Computed values

Crystal & Symmetry & System & Functional & Result \\
\hline
monoclinic Hf$_{2}$NbO$_{6}$ & P2$_{1}$/c, #14 & NM calculation & r2SCAN meta-GGA & crystallographic density D$_{x}$ 8.90 g/cc; E$_{coh}$ 7.44 eV per atom; N(E$_{F}$) 0.276 per eV per atom \\
monoclinic Fe$_{5}$Co$_{2}$Al$_{7}$ & P2/m, #10 & - & r2SCAN meta-GGA & magnetization M 0.00 μ_B/atom \\